Simulation summary

crystal, case, method, remark, oxygen-17 quadrupolar coupling C_Q [MHz]
amorphous In-Zn mixed oxide with a molar In-to-Zn ratio of 1:2, "O atom (bonded to 2 In and 2 Zn; 2.85 Å from the defect) at an O vacancy holding one H (charge -1; as H on metal; the missing O was bonded to 4 Zn; nearest metals Zn at 1.8 Å, Zn at 1.8 Å, Zn at 2.0 Å, Zn at 2.1 Å and Zn at 2.9 Å)", HSE06 on r²SCAN geometries, "such values missed their lab check; a learned potential made the glass; it may ionize in a larger cell; metals trap two of the electrons, and in HSE06 such forms are almost never as stable as charge +1", -2.08